DLPNO-CCSD(T)/CBS//B3LYP-D4 plus ωB97M-V/SMD solvation run on the aqueous cleavage of the Si-N bond of Si(NH2)2(OH)-NHSiH3 (a cluster model of silicon nitride) by H3PO4, no further explicit waters, etchant at 1 mol/L, associative path (remark: this method missed its lab check; the vibrations don't confirm a saddle) finished: Gibbs energy ΔG of transition state 2 (transfer of hydrogen) relative to the infinitely separated reactants at 25 °C = -38.5 kJ mol⁻¹
ωB97M-V/C-PCM//B3LYP-D4 run on the aqueous cleavage of the Si-O bond of Si(CH3)2-O in the ring Si(CH3)2O(SiH2O) (a cluster model of a low-k organosilicate) by HF2⁻, 3 further explicit waters, etchant at 1 mol/L, associative path (remark: this method missed its lab check; no saddle was found, so a constrained structure stands in for it) finished: Gibbs free energy of TS2 (Si–O bond cleavage) relative to the separated reactants at 25 °C = 16.5 kJ mol⁻¹
DLPNO-CCSD(T)/CBS//B3LYP-D4 plus ωB97M-V/SMD solvation run on cleavage of the Si-P bond of SiF3-PH2 by water in aqueous solution, with phosphorus-doped silicon represented by this cluster, +3 explicit H2O, pure H2O, associative (remark: this method missed its lab check; in ωB97M-V/SMD it lies below a neighboring minimum, so is no barrier from that side) finished: Gibbs energy ΔG of transition state 2 (transfer of hydrogen) relative to the infinitely separated reactants at 25 °C = 22.2 kJ mol⁻¹
PBE0-D3(BJ)/SMD//B3LYP-D4 run on the aqueous cleavage of the Si-N bond of Si(OSiH3)(NH2)2-NHSiH3 (a cluster model of silicon oxynitride) by HF with H3PO4, 3 further explicit waters, etchant at 1 mol/L, its parts already together, associative path (remark: this method missed its lab check; in ωB97M-V/SMD it lies below a neighboring minimum, so is no barrier from that side) finished: Gibbs energy ΔG of transition state 2 (transfer of hydrogen) relative to the infinitely separated reactants at 25 °C = -53.1 kJ mol⁻¹
r2SCAN-D4/SMD//B3LYP-D4 run on the aqueous cleavage of the Sn-O bond of Sn(OH)3-OIn(OH)2(H2O) (a cluster model of an oxide of In, Ga, Zn or Sn, such as IGZO or ITO) by H3PO4, 3 further explicit waters, etchant at 1 mol/L, a path on which the metal first binds the new group (remark: this method missed its lab check; in ωB97M-V/SMD it lies below a neighboring minimum, so is no barrier from that side; includes the metal's uptake of water; the metal may hold too few waters; forms with a further bridge, which can be much lower, were left out) finished: Gibbs energy ΔG of transition state 2 (transfer of hydrogen) relative to the infinitely separated reactants at 25 °C = -124.0 kJ mol⁻¹
LC-ωPBE-D3(BJ)/SMD//B3LYP-D4 run on aqueous cleavage of the Si-C bond of Si(OH)-CH2 at a corner of the cage Si4(CH2)6, whose other corners bear H (a cluster model of SiC) by water, 3 explicit H2O added, in neat water, dissociative (remark: this method missed its lab check; no saddle was found, so a constrained structure stands in for it) finished: Gibbs energy at 25 °C of the second transition state, where the silicon–oxygen bond forms, referenced to infinitely separated reactants = 118.0 kJ mol⁻¹
r2SCAN-D4/SMD//B3LYP-D4 run on the aqueous oxidation of the Si-Si bond of SiF3-SiH2PH2 (a cluster model of phosphorus-doped silicon) by H2O2, 3 further explicit waters, etchant at 1 mol/L, multistep oxidation (remark: this method missed its lab check; in ωB97M-V/SMD it lies below a neighboring minimum, so is no barrier from that side) finished: Gibbs energy ΔG of transition state 2 (transfer of hydrogen) relative to the infinitely separated reactants at 25 °C = 15.7 kJ mol⁻¹
LC-ωPBE-D3(BJ)/SMD//B3LYP-D4 run on aqueous-phase reaction of HF2⁻/NH4⁺ with the low-k OSG model cluster Si(CH3)2(OH)–OSiH3 that breaks the Si–O bond, microsolvated by 3 additional H2O, c(preassociated etchant) = 1 mol/L, associative path (remark: this method missed its lab check; in ωB97M-V/SMD it lies below a neighboring minimum, so is no barrier from that side) finished: ΔG(separated reactants → TS2) for Si–O bond cleavage with transfer of hydrogen at 25 °C = 68.6 kJ mol⁻¹
PBE0-D3(BJ)/SMD//B3LYP-D4 run on wet-etch step in which aqueous F⁻ breaks the Si-Cl bond of Si(SiH3)3-Cl (a model cluster for silicon previously etched with a halogen), 4 extra explicit H2O, [etchant] = 1 M, associative pathway (remark: this method missed its lab check; no saddle was found, so a constrained structure stands in for it) finished: Gibbs free energy of TS2 (Si–Cl bond cleavage) relative to the separated reactants at 25 °C = -15.8 kJ mol⁻¹
ωB97M-V/SMD//B3LYP-D4 run on Si–O bond cleavage in Si(OSiH3)F2-OSiH3 (a cluster model of SiO2) by H3PO4 in aqueous solution, 4 extra explicit H2O, [etchant] = 1 M, associative pathway (remark: this method missed its lab check; in ωB97M-V/SMD it lies below a neighboring minimum, so is no barrier from that side) finished: Gibbs energy ΔG of transition state 2 (transfer of hydrogen) relative to the infinitely separated reactants at 25 °C = 47.1 kJ mol⁻¹
r2SCAN-D4/SMD//B3LYP-D4 run on Si–O bond cleavage in Si(OH)F2-OSiH3 (a cluster model of SiO2) by H3PO4 in aqueous solution, 2 extra explicit H2O, [etchant] = 1 M, associative pathway (remark: this method missed its lab check; in ωB97M-V/SMD it lies below a neighboring minimum, so is no barrier from that side) finished: Gibbs energy ΔG of transition state 2 (transfer of hydrogen) relative to the infinitely separated reactants at 25 °C = 37.0 kJ mol⁻¹, free energy of the third transition state (Si-O bond breaking) with respect to the isolated reactants at 25 °C = 41.6 kJ mol⁻¹
r2SCAN-D4/SMD//B3LYP-D4 run on W–O bond cleavage in WO2(OH)-OWO2OH (a cluster model of WO3) by F⁻ in aqueous solution, 1 extra explicit water, etchant concentration 1 mol dm⁻³, route on which the metal binds the new group first (remark: this method missed its lab check; in ωB97M-V/SMD it lies below a neighboring minimum, so is no barrier from that side; includes the metal's uptake of water; the metal may hold too few waters; with so few waters the separated reactants lie too high, so the etchant seems too reactive; forms with a further bridge, which can be much lower, were left out) finished: Gibbs energy of the second transition state relative to the separated reactants (W-O forms, W-O breaks and H transfer, 25 °C) = -78.0 kJ/mol
r2SCAN-D4/SMD//B3LYP-D4 run on Si–O bond cleavage in Si(OH)F2-OSiH3 (a cluster model of SiO2) by HF in aqueous solution, 2 extra explicit H2O, [etchant] = 1 M, associative pathway (remark: this method missed its lab check; in ωB97M-V/SMD it lies below a neighboring minimum, so is no barrier from that side) finished: Gibbs energy ΔG of transition state 2 (transfer of hydrogen) relative to the infinitely separated reactants at 25 °C = 15.9 kJ mol⁻¹
PBE0-D3(BJ)/SMD//B3LYP-D4 run on the aqueous cleavage of the Ge-Si bond of Ge(SiH3)2F-SiH3 (a cluster model of SiGe) by OH⁻, 3 further explicit waters, etchant at 1 mol/L, associative path (remark: this method missed its lab check; no saddle was found, so a constrained structure stands in for it) finished: Gibbs free energy of TS2 (Ge–Si bond cleavage) relative to the separated reactants at 25 °C = 98.2 kJ mol⁻¹
PBE0-D3(BJ)/SMD//B3LYP-D4 run on Si–N bond cleavage in the silicon nitride cluster model SiH(OH)2-NHSiH3 by HF with H3PO4 in aqueous solution, microsolvated by 3 additional H2O, c(preassociated etchant) = 1 mol/L, associative path (remark: this method missed its lab check; no saddle was found, so a constrained structure stands in for it) finished: Gibbs free energy of TS2 (Si–N bond cleavage) relative to the separated reactants at 25 °C = -9.9 kJ mol⁻¹
r2SCAN-D4/SMD//B3LYP-D4 run on the aqueous cleavage of the W-O bond of WO2(OH)-OWO2OH (a cluster model of WO3) by HF, 1 further explicit water, etchant at 1 mol/L, a path on which the metal first binds the new group (remark: this method missed its lab check; the vibrations don't confirm a saddle; includes the metal's uptake of water; the metal may hold too few waters; forms with a further bridge, which can be much lower, were left out) finished: Gibbs free energy of TS2 (W–O bond cleavage) relative to the separated reactants at 25 °C = 8.2 kJ mol⁻¹
ωB97M-V/C-PCM//B3LYP-D4 run on the aqueous cleavage of the Si-Si bond of SiH3-SiH3 (a cluster model of silicon) by HF2⁻, 2 further explicit waters, etchant at 1 mol/L, associative path (remark: this method missed its lab check; no saddle was found, so a constrained structure stands in for it) finished: relative Gibbs energy of TS2 (Si-Si cleavage, 25 °C, separated reactants = 0) = 86.6 kJ mol⁻¹
ωB97M-V/SMD//B3LYP-D4 run on neutral Ge–Si bond hydrolysis in Ge(SiH3)(OH)2–SiH3 (SiGe cluster model) in water, in neat water with 2 additional explicit waters, direct route without adduct formation (remark: this method missed its lab check; in ωB97M-V/SMD it lies below a neighboring minimum, so is no barrier from that side) finished: ΔG(TS2, 2 H transfers) vs. separated reactants at 25 °C = 152.5 kJ mol⁻¹
LC-ωPBE-D3(BJ)/SMD//B3LYP-D4 run on the aqueous cleavage of the Si-Si bond of SiH2-Si on an edge of a ten-atom cage cut from silicon and capped with H, as on a (100) face (a cluster model of silicon) by HF, 3 further explicit waters, etchant at 1 mol/L, associative path (remark: this method missed its lab check; no saddle was found, so a constrained structure stands in for it) finished: relative Gibbs energy of TS2 (Si-Si cleavage, 25 °C, separated reactants = 0) = 108.0 kJ mol⁻¹
ωB97M-V/C-PCM//B3LYP-D4 run on Si–Ge bond cleavage in SiH2(GeH3)-GeH3 (a cluster model of SiGe) by F⁻ in aqueous solution, 2 extra explicit H2O, [etchant] = 1 M, associative pathway (remark: this method missed its lab check; no saddle was found, so a constrained structure stands in for it; in ωB97M-V/SMD it lies below a neighboring minimum, so is no barrier from that side) finished: Gibbs free energy of TS2 (Si–Ge bond cleavage) relative to the separated reactants at 25 °C = 46.2 kJ mol⁻¹
ωB97M-V/C-PCM//B3LYP-D4 run on the aqueous oxidation of the Si-Si bond of Si(OH)3-SiH(SiH3)2 (a cluster model of silicon) by peracetic acid, 3 further explicit waters, etchant at 1 mol/L, multistep oxidation (remark: this method missed its lab check; in ωB97M-V/SMD it lies below a neighboring minimum, so is no barrier from that side) finished: Gibbs energy ΔG of transition state 2 (transfer of hydrogen) relative to the infinitely separated reactants at 25 °C = 53.3 kJ mol⁻¹
ωB97M-V/C-PCM//B3LYP-D4 run on the aqueous cleavage of the Si-N bond of Si(CH3)3-NHSiH3 (a cluster model of SiCN) by F⁻ with NH4⁺, 3 further explicit waters, etchant at 1 mol/L, its parts already together, associative path (remark: this method missed its lab check; in ωB97M-V/SMD it lies below a neighboring minimum, so is no barrier from that side) finished: Gibbs free energy of TS2 (Si–N bond cleavage) relative to the separated reactants at 25 °C = 37.7 kJ mol⁻¹